First-principles data

[rev-vdW-DF2] Ta adatom on a freestanding 2H-WS2 monolayer (remark: the same atoms are lower as another defect; not checked against measurements): formation energy when neutral (from bcc Ta) = 5.51 eV
[HSE06] HfZrO4 (HZO) (No. 7), C dopant on an O site next to a Sr dopant on a Hf site (C(O)–Sr(Hf)), polar orthorhombic phase, Hf and Zr in alternate (001) planes, charge -1, spin 1/2, on the O site with 2 Hf and 1 Zr at a mean 2.11 Å, about C1 symmetry, nucleus: Sr with 7 O at 2.36 to 3.06 Å and 1 C at 2.61 Å, part of the defect, 2.61 Å from the atom with the most spin: quadrupole coupling eQVzz/h of ⁸⁷Sr = -61.8 MHz, field-gradient asymmetry η = 0.68, net spin on the atom (in its Voronoi cell) = 0.009 electrons, net s spin on the atom (in its PAW sphere) = -0.002 electrons, net d spin on the atom (in its PAW sphere) = 0.005 electrons, net f spin on the atom (in its PAW sphere) = 0.001 electrons
[rev-vdW-DF2] pristine Re(0001), ordered monolayer of the carboxylic acid C11H5F17O2 (R-COOH → RCOO* + ½ H2, R = 1H,1H,2H,2H-perfluorodecyl), areal density 2.54 nm⁻², 1-molecule supercell: number of gauche bonds in the tails = 0 per cell, mean number of bonds to the surface = 2 per molecule, mean bond length from the molecule's O to the surface's Re = 2.12 Å
[r²SCAN+rVV10] phosphosilicate glass (P/Si molar ratio 0.125, simulated as Si32P4O74), reaction P=O + HCl → P(Cl)-OH of one molecule with one P=O bond, at one 1.45 Å bond picked for a low transition state and for a low product, with the attacked P bonded to 4 O, and the double bond's O to 1 P, in the product (remark: the glass is a bond-switching model): distance from the attacked P to the double bond's O = 1.56 Å, distance from the attacked P to the molecule's Cl = 2.16 Å, distance from the molecule's Cl to the transferred H = 3.56 Å, distance from the double bond's O to the transferred H = 0.99 Å
[PBEsol] BAs (F-43m), in tension along [210], other stresses relaxed: true tensile stress (at 1% tensile strain) = 2.78 GPa, true tensile stress (at 2.5% tensile strain) = 6.81 GPa, true tensile stress (at 5% tensile strain) = 13.0 GPa, true tensile stress (at 7.5% tensile strain) = 18.5 GPa, true tensile stress (at 10% tensile strain) = 23.2 GPa, true tensile stress (at 12.5% tensile strain) = 27.1 GPa
[rev-vdW-DF2] Ir(hfac)(CO)2 adsorbed on Ir(211) precovered with 5.5 H per nm², 1.82 nm² cell, hfac: hexafluoroacetylacetonate: net Bader charge on the adsorbate = -0.63 e, work function change on adsorption = 0.19 eV, highest harmonic wavenumber of the adsorbate = 3067 cm-1
[RPBE ΔSCF on r²SCAN+rVV10 geometries] distorted, bare (100) slab of cubic TaN, surface Ta atom (bonded to 5 N, and to Zn and C of the adsorbate; 0.6 Å below the adsorbate-free surface's top heavy atom; one of 2 alike) beside intact adsorbed ZnEt2, surface coverage 0.65 nm⁻² (remark: its lab check passed, but had no case like this; the thin slab distorts; the surface is metastable, as it has a lower form; the slab is probably too thin, so it may be 0.4 eV off): core-level Ta 4f7/2 binding-energy shift (relative to the substrate's own line) = -0.18 eV
[rev-vdW-DF2] the reaction AlCl3F* → AlCl3* + F* on Al-terminated D023-ZrAl3(110) (remark: this method puts whole depositions too far uphill): reaction energy (each species adsorbed separately) = -0.18 eV
[DD-PBE0 on HSE06 geometries] bixbyite indium oxide (No. 206), Mg dopant on an In site next to a N dopant on an O site (Mg(In)–N(O)), charge +2, spin 1, on the In site with 6 O at a mean 2.19 Å, about C1 symmetry, nucleus: Mg with 5 O at 1.99 to 2.16 Å and 1 N at 2.33 Å, part of the defect, 2.33 Å from the atom with the most spin: quadrupole coupling eQVzz/h of ²⁵Mg = 18.4 MHz, net spin on the atom (in its Voronoi cell) = 0.008 electrons
[HISS] O vacancy with added S near the amorphous HfO2/amorphous In2O3 interface, d_int = 1.0 Å (in a-HfO2, from interface #1) (remark: one site in one model; a lower structure may be missing; includes a wider rearrangement of the stack; its depth differs with its charge; not checked against measurements): binding energy (positive if bound) relative to a free S atom (Fermi level at the VBM of amorphous In2O3) = 9.91 eV, binding energy (positive if bound) relative to a free S atom (Fermi level at mid-gap of amorphous In2O3) = 3.99 eV
[r²SCAN+rVV10 on rescaled rev-vdW-DF2 geometries] one Mg atom filling a single Al vacancy in the top atomic layer of the Al-terminated (100) facet of NiAl (remark: the same calculation in rev-vdW-DF2 missed its lab check on pure metals; the clean slab may be magnetic): substitution energy (Mg taken from solid Mg, Al returned to solid Al) = -0.30 eV
[r²SCAN ΔSCF on r²SCAN+rVV10 geometries] (-111)-oriented monoclinic HfO2 with a hydroxylated surface holding 2.3 terminal OH, 2.3 bridged OH and 2.3 H2O per square nanometre, surface Hf atom (bonded to 6 O, and to N of the adsorbate; 1.9 Å below the adsorbate-free surface's top heavy atom) beside the adsorbed product of the step O-H* + SiH2(NEt2)2 → O-SiH2(NEt2)* + HNEt2, surface coverage 0.76 nm⁻² (remark: its lab check passed, but had no case like this; the product may have lower forms; less sure for a transition metal in a compound): core-level Hf 4f7/2 binding-energy shift (relative to the substrate's own line) = 0.35 eV, initial-state part of the Hf 4f7/2 shift (relative to the substrate's own line) = 0.33 eV, final-state (screening) part of the Hf 4f7/2 shift (relative to the substrate's own line) = 0.02 eV
[HISS] 4H-silicon carbide (No. 186), F dopant on a C site next to a missing C atom (F(C)–v(C)), on two quasi-cubic C lattice sites, total spin moment 0 μB in the +1 charge state and 1 μB in the 0 charge state, a metastable rather than ground state in the +1 charge state (remark: such values missed their lab check): vertical emission energy if radiative (electron capture at charge +1) = 0.64 eV, vertical photoionization energy (electron release from charge 0) = 2.08 eV, vertical emission energy if radiative (hole capture at charge 0) = 1.60 eV, vertical photoionization energy (hole release from charge +1) = 3.05 eV
[DD-RSH-CAM] Zn7MgSe8 (No. 216), Gd dopant on a Zn site (Gd(Zn)), alloy with ordered site occupancy, 4b crystallographic site with 4 adjacent selenium atoms, 2.47 Å away on average (remark: this method missed its lab check): highest stable charge = 1 e, lowest stable charge = 0.00 e
[transition-state theory with Eckart tunneling on PBE0-D3(BJ)//ωB97X-D3(BJ)] gas-phase protolysis Pt(CH3O)(CH3)(cod) + CH3OH → Pt(CH3O)2(cod) + CH4, cod: 1,5-cyclooctadiene (remark: the same calculation in ωB97M-V missed its lab check on rates): log10 of the rate constant in cm³ molecule⁻¹ s⁻¹ (100 °C, high-pressure limit) = -36.2, log10 of the rate constant in cm³ molecule⁻¹ s⁻¹ (200 °C, high-pressure limit) = -31.9, log10 of the rate constant in cm³ molecule⁻¹ s⁻¹ (300 °C, high-pressure limit) = -29.0, log10 of the rate constant in cm³ molecule⁻¹ s⁻¹ (400 °C, high-pressure limit) = -26.9
[harmonic transition-state theory on rev-vdW-DF2] reaction Cu(P(CH3)3)(Cp)* → Cu(P(CH3)3)* + (Cp)* on Al-terminated θ-CuAl2(001) precovered with 6.6 CH3 per nm², cell cross-section 1.83 nm^2 (remark: this method missed its lab check on clean surfaces' barriers; the saddle has no imaginary mode on a rigid slab; the surface itself rearranges; the layer rearranges into a higher form than its reference, and a lower one may exist; may be too fast, as any rise to the separated fragments isn't counted): log10 of the reaction probability per collision from the gas (300 °C, if the layer doesn't block it) = -6.2